Computed values

According to harmonic transition-state theory on rev-vdW-DF2, the dissociation of adsorbed Si$_3$H$_8$ into adsorbed SiH$_3$SiHSiH$_3$ and H on Co/Si-terminated CoSi(100) with 8.5 preadsorbed Cl atoms per nm² (1.17 nm² cell) (remark: this method missed its lab check on clean surfaces' barriers; the surface itself rearranges; the layer rearranges into a higher form than its reference, and a lower one may exist; the barrier may be too low, as DFT didn't follow the whole path) has a log10 of the backward rate constant in s⁻¹ (300 °C, per site at unit coverages) of 5.0 and a log10 of the reaction probability per collision from the gas (300 °C, if the layer doesn't block it) of -14.3.
According to harmonic transition-state theory on rev-vdW-DF2, the step CH$_3$CH$_2$OH* + F* → CH$_3$CH$_2$O* + HF* on Ru(0001) with a preadsorbed F coverage of 11.8 nm⁻² (1.02 nm² cell) (remark: this method missed its lab check on clean surfaces' barriers; an adsorbed state may be short-lived) has a log10 of the backward rate constant in s⁻¹ (300 °C, per site at unit coverages) of 1.8.